Simulation summary

* CdAgSbS$_4$ (P1): PBEsol average electron effective mass 0.29 m_e